Calculated properties

- Cd7ZnSe5Te3 in Pm, Te_{i}[0] defect, relative to the pure elements, supercell of 32 atoms: LDA (remark: doubtful: it includes the strain energy of another functional's geometry) ΔE_f 1.59 eV
- Y3Sc2InN6 in P-3m1, neutral N vacancy (next to 3 Sc and 3 Y), 48-atom cell, from the pure elements: OFR2 (remark: doubtful: it includes the strain energy of another functional's geometry) ΔE_f 3.74 eV
- Ag3PtF7 in Cm, Pt_{Ag}[0] defect (8-fold site), relative to the pure elements, supercell of 33 atoms: HSE (remark: doubtful: it includes the strain energy of another functional's geometry) ΔE_f 2.89 eV
- SrAuBi in F-43m, Va_{Sr}[0] defect, relative to the pure elements, supercell of 24 atoms: GGA-PBEsol ΔE_f 3.13 eV
- HfNbPtS6 in P3m1, neutral S vacancy (site 3 of 6), 36-atom cell, from the pure elements: r²SCAN+D3(BJ)-ATM+SOC (remark: doubtful: it includes the strain energy of another functional's geometry) ΔE_f 2.33 eV
- Cr2PdTe6, Va_{Cr}[0] defect in a sheet, relative to the pure elements, supercell of 36 atoms: PET-OMat-S (machine-learned potential) ΔE_f 1.80 eV
- AuAgIn in P3m1, neutral Au vacancy (site 4 of 4), 48-atom cell, from the pure elements: r²SCAN ΔE_f 0.37 eV
- cubic Na2WO4, Na_{W}[0] defect, relative to the pure elements, supercell of 28 atoms: GGA-PBEsol (remark: doubtful: the cell, or its vacuum, may be too small for this result) ΔE_f 14.62 eV